DFT results

rigid-ion Morse (force field) gives Sr3Ti2SnO9 (P-3m1) (-3.6% uniaxial strain along [11-20]) a V/N of 12.3 A^3/atom.